Simulation summary

## Cu on Cu(111) by thermal ALD, Cu(P(CH3)3)(acac)/Zn(C2H5)2, doses: 10 Pa for 2 s then 100 Pa for 10 s, with 5 s purges, acac: acetylacetonate
a mean-field microkinetic model on r2SCAN+rVV10//rev-vdW-DF2 (worse than guessing on published processes) results
remark: this model missed its lab check; the model has no sink for the precursor's carbon, so any that stays limits growth; unlimited, CVD-like growth from an endless supply of gas, with solid ZnO favoured
net areal density of Cu atoms added per cycle at 100 °C: 30000 atoms/nm²